Simulation summary

DFT-PBEsol gives Pb2CoVO6 (Pmm2) a V/N of 13.2 A^3/atom.